Computed values

Compound & Space group & System & Theory & Remark & m$_{e}$* [m_0] \\
\hline
rutile GeO$_{2}$ & - & biaxially strained by -1% in the (001) plane & DFT (PBEsol) & - & 0.23 \\
Pb$_{6}$SeS$_{5}$ & No. 12 & biaxially strained by -0.75% in the (010) plane & GLLB-SC & doubtful & 0.19 \\